Computed values

According to r2SCAN, AuAg3Cs6I2 (I4mm, tetragonal) (remark: doubtful) has an average high-frequency dielectric constant of 5.139 and a mean long-wavelength refractive index of 2.267.
At the SOGGA level, NiV2In3Se6 (P-62m, hexagonal) shows an average DOS within approximately ±0.4 eV of the Fermi level of 0.727 states/eV per atom, a spin polarisation near the Fermi level of 22.21 % and a maximum spin magnetic moment on a single atom of 0.879 μ_B.